Calculated properties

According to PBE, LuOs2Si (space group R-3m) has a net magnetic moment μ of 0.0 μB/atom.
At the r2SCAN+rVV10 level, RbCrMo2O8 (space group P-3) (remark: the magnetic order is undecided) shows a net magnetic moment μ of 0.2 μB/atom.
At the r2SCAN level, NiZrF6 (space group Fm-3m) shows a net magnetic moment μ of 0.0 μB/atom.
At the r2SCAN+rVV10 level, Bi2Sn3I6 (space group P-3m1) shows a net magnetic moment μ of 0.0 μB/atom.
According to r2SCANh, defect chalcopyrite mercury gallium sulfide has a net magnetic moment μ of 0.0 μB/atom.
When HfFe2 (Fd-3m) is measured, the saturation moment per atom is 0.973 μB (MgCu2 type). At the PBE level, C15 HfFe2 shows a net magnetic moment μ of 1.1 μB/atom.
At the r2SCAN level, KCd2ScTe4 (space group P-3m1) shows a net magnetic moment μ of 0.0 μB/atom.
According to r2SCAN+U, AuVF7 (space group C2/m) has a net magnetic moment μ of 0.0 μB/atom.